DFT results

According to rev-vdW-DF2, a free-standing 2D crystal of BiSnSbTe4 (R3m, #160) (1-layer-thick film) has an electron affinity of 4.48 eV.
According to DFT (PBE), the (11-20) surface of CuPt-ordered Ga2AsSb (R3m) (6.4 Å film) has an electron affinity of 4.61 eV.
According to DFT (PBEsol), the (11-20) surface of K4HgP2 (R-3m) (11.2 Å film) has an electron affinity of 2.06 eV.
According to r2SCAN meta-GGA, the (100) zirconium titanate surface (Pmma, #51) (t_film = 3.9 Å) has an electron affinity of 4.11 eV.
According to DFT-LDA, the (0001) yttria surface (R-3c, #167) (t_film = 5.0 Å) has an electron affinity of 1.46 eV. Measurements on Y2O3 (Ia-3) find an electron affinity of 1.84 eV.
At the DFT (PBE) level, the (100) rutile germania surface (t_film = 4.4 Å) shows an electron affinity of 5.91 eV.
According to DFT (PBE), the (11-20) surface of RbKCl2 (R-3m) (4.5 Å film) has an electron affinity of 1.48 eV.
According to HSE06+D3(BJ), the (101) bismuth oxysulfide surface (I4/mmm, #139) (t_film = 10.9 Å) has an electron affinity of 2.79 eV.
At the BLYP+D3 level, a free-standing 2D crystal of In2SeS (R3m, #160) (4-layer-thick film) (remark: doubtful) shows an electron affinity of 5.11 eV.
According to DFT (PBEsol), the (11-20) SnGeTe2 surface (R3m, #160) (t_film = 8.6 Å) has an electron affinity of 4.07 eV.
At the HSE06@PBE level, the (11-20) AlInPSb surface (R3m, #160) (t_film = 4.3 Å) shows an electron affinity of 3.38 eV.
According to DFT (PBEsol), the (110) NiCoB2 surface (Amm2, #38) (t_film = 4.1 Å) has an electron affinity of 5.37 eV.
According to DFT (PBEsol), a (010)-oriented film of SnGeO4 (slab thickness of about 7 Å, surface indexed in the ordered cell) has an electron affinity of 6.39 eV.
According to DFT (PBEsol), the (101) surface of stishovite (SiO2) (P42/mnm) (11.3 Å film) has an electron affinity of 3.19 eV. Experiment gives SiO2 (amorphous) an electron affinity of 0.9 eV (298 K).
According to DFT (PBEsol), a free-standing 2D crystal of InSbTe3 (remark: doubtful) has an electron affinity of 4.59 eV.
At the DFT (PBEsol) level, the (001) lithium nitride hydride surface (I41/a, #88) (t_film = 12.3 Å) shows an electron affinity of 1.40 eV.
At the PBE+D3(BJ) level, the (010) GaIn2Sb2As surface (Cm, #8) (t_film = 4.5 Å) shows an electron affinity of 3.55 eV.
According to r2SCAN+D3(BJ), the (010) monoclinic sodium hydroxide surface (t_film = 5.1 Å) has an electron affinity of 1.35 eV.
At the HSE06@PBE level, the (001) surface of NaLaO2 (I41/amd) (11.4 Å film) shows an electron affinity of 0.98 eV.
According to DFT (PBEsol), the (11-20) Zn3Mg2S5 surface (R3m, #160) (t_film = 5.8 Å) has an electron affinity of 3.29 eV.
At the HSE06@PBE level, the (11-20) AlBNAs surface (R3m, #160) (t_film = 8.1 Å) shows an electron affinity of 3.85 eV.
At the BLYP level, a free-standing 2D crystal of GST124 (remark: doubtful) shows an electron affinity of 3.82 eV.
At the r2SCAN meta-GGA level, the (010) PdSr2O3 surface (Immm, #71) (t_film = 4.0 Å) shows an electron affinity of 2.48 eV.
According to PBE+D3(BJ), a free-standing 2D crystal of ε-gallium(II) selenide (4-layer-thick film) has an electron affinity of 4.08 eV. As measured, GaSe (phase not stated) has an electron affinity of 3.35 eV.